Compound, Space group, Method, Remark, E_form [eV per atom]
SrAgZn2Al, Imm2, vdW-DF3-opt2, doubtful: it includes the strain energy of another functional's geometry, -0.26
As3Ga2In3Sb2, #44, hybrid DFT (HSE06), -, -0.29
Ti2Se, P63/mmc, vdW-DF3-opt1, -, -0.79
GeLuNO2, #74, BLYP, doubtful: it includes the strain energy of another functional's geometry, -1.60
AsGeSb3SiZn2, #1, optB88-vdW, doubtful: it includes the strain energy of another functional's geometry, -0.01
Cu4InLa, #216, PET-OMat-S (machine-learned potential), -, -0.22
Ni2GaSb, P-6m2, DFT-PBEsol, -, -0.30
Ag2AuMg3, #123, r²SCAN+SOC, -, -0.35
B2GeNb4Sn, #187, PET-MAD-S 1.6 (machine-learned potential), -, -0.56
Al4Au4HfZr3, #44, DFT-PBEsol, doubtful: it relaxed to a cell whose proportions differ from the given one's by over 8%, -0.64
CaCu2Se2, #164, RPA@r²SCAN, -, -1.02
OSc2Ti6, #164, DFT-PBEsol, -, -0.61
AgCuHgSnTe4, #82, optPBE-vdW, -, -0.12
MgTiFe4, F-43m, DFT (r2SCAN), doubtful, -0.03
AgBiF2Se, #63, hybrid DFT (HSE06), -, -1.35
CaFNSr, #160, DFT (LDA), -, -2.12
TaWGe, P4/nmm, BEEF-vdW, -, 0.02
Pd2AuAl3, P4/mmm, PET-OMat-S (machine-learned potential), -, -0.69
AlCu2GaOSe3, #1, r²SCAN+D3(BJ)-ATM, -, -0.84
Au2BaS2Se2Sn, #5, vdW-DF3-opt1, doubtful: it includes the strain energy of another functional's geometry, -0.76
KAlS2, R-3m, PET-OMAD-S (machine-learned potential), -, -1.23
CoFe2NiPd2, #99, MACE-MPA-0 (machine-learned potential), -, 0.02
Zn4Cu4As3P, I4mm, DFT (r2SCAN), -, -0.06
ordered BaS0.25Se0.75, #166, DFT-PBEsol, -, -2.09
Al4CoFe2Mn5, #107, MACE-MPA-0 (machine-learned potential), -, -0.21
Na3Se4Ta, #121, DFT-PBEsol, -, -0.89
EuGaSiZn2, #107, TM, -, -0.49
GaIr2V, #225, PET-OMat-S (machine-learned potential), -, -0.32
GaGeK, #194, DFT-PBEsol, -, -0.20
Mn3Co4Sn, I4/mmm, DFT-PBEsol, -, -0.03
C5GeSi5Sn, #156, PET-MAD-S 1.6 (machine-learned potential), -, 0.16
F6InRh, #148, WC, -, -1.94